* In3AsS2 (Immm): r2SCAN meta-GGA density 5.96 g/cm³, energy above competing phases 109 meV/atom, cohesive energy 3.14 eV/atom, states at Fermi level 0.25 per eV per atom
* Ag2Al2Te3Se (C2, No. 5): r²SCAN+rVV10 formation energy -0.47 eV/atom
* BaY6Mg2O12 (P-6, No. 174): r2SCAN meta-GGA magnetic moment 0.00 μB/atom
* Y4N2S3 (C2/m, No. 12): r2SCAN meta-GGA shear modulus 48 GPa, Young's modulus 120 GPa
* KTaWO6 (Ima2, No. 46): r²SCAN+rVV10 density 5.94 g/cm³, energy above competing phases 8 meV/atom, cohesive energy 6.57 eV/atom
* V5GaC2 (P63/mmc, No. 194): r²SCAN+rVV10 width of the hyperbolic range of photon energy 0.00 eV, chroma C* 5, lightness L* 78, redness a* 1, yellowness b* 5, least plasma energy over polarisations 1.02 eV
* Au2Cd3 (P-3m1): r2SCAN meta-GGA spin polarisation of the current, negative for the minority spin 0.00 %, lowest plasma frequency of any direction 7.17 eV, highest plasma frequency of any direction 7.47 eV, resistivity times mean free path 11.0 10⁻¹⁶ Ω m², resistivity times mean free path, along the best axis 10.9 10⁻¹⁶ Ω m², resistivity times mean free path, along the worst axis 11.3 10⁻¹⁶ Ω m²
* BiP5 (P21/m, No. 11): r2SCAN meta-GGA volume 22.2 Å³/atom
* AgMg2InTe4 (I-42m, No. 121): DD-r²SCANH with spin-orbit coupling excess of the least direct gap over the band gap by DD-r2SCANH 0.00 eV
* Hf2WSi2 (P4/mbm, No. 127): r2SCAN meta-GGA magnetic moment 0.00 μB/atom
* NaSr2Au4 (P-1): r2SCAN meta-GGA bulk modulus 43 GPa
* SmGaSb2 (C2221): r2SCAN meta-GGA density 7.33 g/cm³, energy above competing phases 84 meV/atom, states at Fermi level 0.21 per eV per atom [experimental value: density = 7.467 g/cm³ (orthorhombic, single crystal, calculated from lattice parameters, X-ray)]